Simulation summary

| Crystal | Space group | System | Functional | Result |
|---|---|---|---|---|
| Co2Zn2Ge | #164 | - | HISS | volume per atom 13.0 Å³ per atom |
| KRbCdZn2Se4 | #8 | cell parameters taken from KRbMgZn2Se4 | DFT (r2SCAN) | ε(0) 13.5 |
| Zn2SSe | #156 | - | DFT (r2SCAN) | volume per atom 21.1 Å³ per atom |
| YCo2Si2 | #139 | cell parameters taken from CaCo2Si2 | hybrid DFT (HSE06) | mean density of states in a window of roughly ±0.2 eV centred on EF 0.227 states/eV per atom |
| LaPd2Au | #123 | - | PET-OMAD-S (machine-learned potential) | softest optical mode frequency at q = 0 (negative if unstable) 77.86 cm^-1 |
| CdHgO2 | #166 | - | DFT (PBEsol) | theoretical direct band gap 0.329 eV |
| TaNb3CN | #44 | - | DFT (PBEsol) | softest optical mode frequency at q = 0 (negative if unstable) 131.8 cm^-1 |
| Be3CdTe4 | #8 | - | PET-OMAD-S (machine-learned potential) | bulk modulus 53 GPa |